When a chromium atom occupying a hafnium lattice site (Cr_Hf) in monoclinic hafnium(IV) oxide in P21/c (μ_tot(q = +1) = 1 μB, μ_tot(q = 0) = 2 μB) is calculated with r2SCAN + one-dimensional multiphonon theory with HSE06 coupling (remark: the host also self-traps holes; from an extrapolated curve; such values missed their lab check badly, and real capture can be far faster), the direct nonradiative multiphonon hole capture cross section at room temperature, initial charge state 0 is 3.1e-16 cm².